Calculated properties

RPBE//rev-vdW-DF2 run on cyclo[CH(CH2CH3)CH2CH2CH2CH2CH2]* → cyclo[C(CH2CH3)CH2CH2CH2CH2CH2]* + H* on Ru(10-11) (remark: the reactant is unbound in this method, so this means little) finished: activation energy from the adsorbed reactant = 1.33 eV
optB88-vdW//rev-vdW-DF2 run on the reaction SiOH* → OH* + Si* on Mo(111) (remark: the same calculation in rev-vdW-DF2 missed its lab check) finished: activation energy from the adsorbed reactant = 0.24 eV